Simulation summary

tetragonal zinc gallium sulfide (space group P-42m, tetragonal) by GGA-PBEsol → static dielectric constant 9.6
Na4CdTl3 (space group P-4m2), -3% biaxial strain in the (100) plane by PET-OMAD-S (machine-learned potential) → energy relative to the unstrained cell 7.838 meV/atom, mean in-plane stress, positive in tension -1.813 GPa
AlGaIn2O6 (space group Cm, No. 8), [010] axis strained uniaxially by -0.8% by HSE06@PBE → computed band gap 3.14 eV
CaMg2Sb2 (space group P-3m1) by GGA-PBEsol → static dielectric constant 16.9
TaTiRu3Co3 (space group P4mm), -1% biaxial strain in the (001) plane by GGA-PBEsol → volume 12.6 Å³ per atom
alpha-SnO (space group P4/nmm) by DFT-LDA → density of states within about 0.2 eV of the Fermi level 0.052 states/eV per atom
Sr3BaHF7 (space group Amm2) by HSE06@PBE → computed band gap 5.96 eV
rhombohedral Ta$_{2}$AgCuO$_{6}$ (space group R32, rhombohedral) by MACE-MPA-0 (machine-learned potential) (remark: without LO-TO splitting) → highest zone-center phonon frequency 850 cm⁻¹
monoclinic MnAu$_{2}$SiO$_{4}$ (space group Pc, monoclinic) by PBE+U → largest spin moment on one atom 4.610 μB
monoclinic H$_{4}$MnO$_{2}$Cl$_{2}$ (space group C2/m, monoclinic) by AM05 → largest spin moment on one atom 4.592 μB
LiNbS3 (space group R3c) by SevenNet-0+D3(BJ) (machine-learned potential) → lowest optical phonon at the zone centre (negative if imaginary) 65.74 cm⁻¹
tetragonal TlNi$_{2}$Eu$_{2}$ (space group P4/mbm, tetragonal) by PBE+U → net magnetic moment 2.81 μB per atom